V3MoN4 (P-6m2)
functional: linear response in r²SCAN
electron-phonon coupling constant λ (r2SCAN): 0.13